Simulation summary

quartz (silicon dioxide) [P3$_2$21], oxygen interstitial, net spin 0 μB at charge 0 and 1 μB at charge -1
functional: r2SCAN meta-GGA
remark: a lower electronic state was found; such barriers missed their lab check, and real ones can be far lower
classical hole capture barrier at charge -1 from the configuration coordinate diagram: 0.02 eV